Simulation summary

HfV11O18 (P1), (10-2) surface; DFT-r2SCAN; surface energy γ 1.42 J/m^2
trigonal Ca$_2$Ni$_3$ (P$\bar{3}$m1), (0001) face, slab: large; RPBE; RPBE ΔE$_{ads}$(*H) -0.46 eV; E$_{ads}$ of CO (RPBE) -1.01 eV; H adsorption energy minus CO adsorption energy (RPBE) 0.55 eV